First-principles data

| formula | case | theory | remark | d_min(Hf–O) [Å] | longest Hf–O bond length [Å] |
|---|---|---|---|---|---|
| amorphous HfO2 with 6.7 OH per nm² | surface Hf atom (bonded to 7 O; 2.5 Å below the adsorbate-free surface's top heavy atom) beside reacted HCl (split into Cl (on Hf) and H (on O)), coverage 0.84 per nm² | r²SCAN+rVV10 | one small patch, and a learned potential made the glass; other products may be lower | 2.00 | 2.48 |